Task: estimate the r2SCAN result for Al₄Rh₂O₉ (space group P3̄c1, no. 165) (temperature: 300, grain: 200).
Answer: lattice thermal conductivity κL in the c direction at 300 K from the phonon BTE with the r2SCAN functional 24.53 W/mK

Task: estimate the r²SCAN+U result for Bi₂MnTiO₆ (space group R3, no. 146) (remark: with spin-orbit coupling).
Answer: ΔE vs. competing phases 32 meV atom⁻¹

Task: estimate the Meep, on r²SCAN result for Ni₃Sc₁₂N₁₂H₂ (space group Immm, no. 71) (gap: HSE06).
Answer: two-pitch best-focus delta of the mask 6.7 nm and contrast of the reticle's dense line/space pattern 99.3 %

Task: estimate the r2SCAN result for BaLa₄Si₃O₁₃ (space group P6̄, no. 174).
Answer: largest principal value of the r2SCAN BTE lattice thermal conductivity tensor at 300 K 2.15 W/mK

Experimentally, In2Se3 (orthorhombic) has a density of 5.67 g/cm³. Experimentally, In2Se3 (phase not stated) has a cohesive energy of 3.05 eV per atom (heats of formation).
Q: What does r2SCAN give for In2Se3 (space group R3m)?
A: The D_calc is 5.47 g/cm^3, the ΔE vs. competing phases is -20 meV atom⁻¹ and the cohesive energy (E_coh) is 3.16 eV/atom.

Task: estimate the r²SCAN+rVV10 result for YThBi₃Te (space group P4/nmm, no. 129) (spin polarisation off).
Answer: formation enthalpy -0.9 eV/atom

Q: What does r²SCAN+rVV10 give for ThVO4Cl (space group C2/m)?
A: The shear modulus of elasticity is 22 GPa and the modulus of elasticity is 62 GPa.

Q: What does DD-RSH-CAM with spin-orbit coupling give for TlSbO₂ (space group C2/c, no. 15)?
A: The computed energy gap is 2.2 eV.

Q: What does r²SCAN, for the best-conducting or the mean polarisation give for TeSe (space group P4/nmm) (wavelength: 633, thickness: 10)?
A: The lowest plasmon energy for the most conductive or the average polarisation is 3.79 eV.

In the lab, Mg2Cu (Fddd) shows a resistivity of 11.94 μΩ cm (298 K, alloy with 43.3 wt% Mg).
Q: What does phonons alone in r²SCAN, at 300 K give for Mg₂Cu (space group Fddd, no. 70) (spin-orbit: if heavy)?
A: The ρph(300 K) is 6.30 μΩ·cm and the conduction-electron mean free path at 300 K calculated with r2SCAN plus any correction for spin-orbit interaction is 23.9 nm.

In the lab, AlN (P63mc) shows a thermal conductivity of 170 W/(m K) (packaging ceramic).
Task: estimate the r2SCAN result for AlN (space group F-43m) (temperature: 300, grain: 20).
Answer: lattice thermal conductivity κL in the c direction at 300 K from the phonon BTE with the r2SCAN functional 312.65 W/mK

Q: What does r2SCAN give for OsGe (space group Pnma)?
A: The magnetic moment is 0.0 μB/atom.

Task: estimate the PBEsol result for Sc₂Hf₃BP₃ (space group P6₃/mcm, no. 193).
Answer: formation enthalpy -1.2 eV/atom

Q: What does PBEsol give for the (20-21) surface of Sc2AsTe (space group P63/mmc)?
A: The specific surface energy is 1.0 J/m².

As measured, (NO)(BF4) (Pnma) has a density of 2.185 g/cm³ (rhombic, 298 K).
Q: What does r²SCAN+rVV10 give for (NO)(BF₄) (space group Pnma, no. 62)?
A: The D_calc is 2.44 g/cm^3, the ΔE vs. competing phases is -76 meV atom⁻¹ and the cohesive energy (E_coh) is 4.57 eV/atom.

Experiment gives Mg3Si2O5(OH)4 (chrysotile) a formation enthalpy of -4364.4 kJ/mol (298.15 K).
Q: What does r²SCAN+rVV10 give for lizardite (Mg₃Si₂O₅(OH)₄) (space group P31m, no. 157)?
A: The formation enthalpy is -2.5 eV/atom.